DFT results

Crystal & Space group & Case & Theory & Remark & Result \\
\hline
WVTe4 & P-6m2 & - & rVV10 & - & incompressibility 37 GPa \\
tetragonal IrTi4 & I4/m, No. 87 & - & HSE06 & - & calculated E_g 0.0 eV \\
monoclinic BiK2S4Y & P2/m, No. 10 & - & mTASK & doubtful & hole effective mass (harmonic mean over directions) 0.759 m_0 \\
tetragonal Cl4I2Rb2Se & I4/m, No. 87 & - & TASK & - & CBM effective mass 0.58 m_0 \\
cubic Mn3Si & Pm-3n, No. 223 & - & HISS & doubtful & minimum optical phonon frequency ω_min at the Γ point (imaginary modes negative) 72.77 1/cm \\
tetragonal F4InMgRb & I4mm, No. 107 & - & TASK & - & hole effective mass (harmonic mean over directions) 1.200 m_0 \\
tetragonal Au4BaO4Sr & I-4m2, No. 119 & - & DD-RSH-CAM & - & calculated E_g 3.3 eV \\
monoclinic Br5CsLi3Rb & Cm, No. 8 & - & WC & - & ΔE_f -1.9 eV per atom \\
tetragonal CoHfPt2 & P4/mmm, No. 123 & - & r²SCAN & - & density of states N(E) averaged over approximately E_F ± 0.4 eV 0.379 states/eV per atom; spin polarization near E_F -56.29 %; maximum local spin moment 1.309 Bohr magnetons \\
rhombohedral CdF6Si & R-3, No. 148 & (10-10) biaxial strain, ε = +2% & PBEsol & - & minimum optical phonon frequency ω_min at the Γ point (imaginary modes negative) 97.10 1/cm \\
Sr2PbO4-type Cd2O4Sn & - & - & PBEsol & without LO-TO splitting & ω_max(Γ) 587 1/cm \\
orthorhombic MoSi4Ta2Ti & Pmm2, No. 25 & - & PET-OMAD-S (machine-learned potential) & - & cell volume per atom 15 Å³/atom \\
NaAcPb2S4 & I4/mmm & - & PBEsol & - & elastic constant C33 105.2 GPa; elastic constant C44 15.48 GPa; ν_VRH 0.283; polycrystalline longitudinal sound velocity 3.790 km/s; transverse acoustic velocity v_T in polycrystalline form 2.085 km/s; θ_D from the mean sound velocity 233.7 K \\
Li9NSe3 & Pm-3m & - & r²SCAN & - & hole effective mass (harmonic mean over directions) 0.832 m_0 \\
cubic O6RuSr2Tl & Fm-3m, No. 225 & - & PBEsol & not the ground state & total magnetic moment per atom 0.3 μB/atom \\
rhombohedral NaH3N3C3O3Cl & R3m, No. 160 & - & r²SCAN & - & ε_s 4 \\